DFT results

At the rev-vdW-DF2 level, Al(CH3CH(CH3)O)I adsorbed on Al-terminated γ-TiAl(110) shows a shortest bond from adsorbate Al to surface Ti of 2.60 Å, a shortest bond from adsorbate Al to surface Al of 2.74 Å, a shortest bond from adsorbate O to surface Al of 1.92 Å, a C-C bond length within the adsorbate of 1.52 Å, a Al-O bond length within the adsorbate of 1.85 Å and a C-O bond length within the adsorbate of 1.47 Å.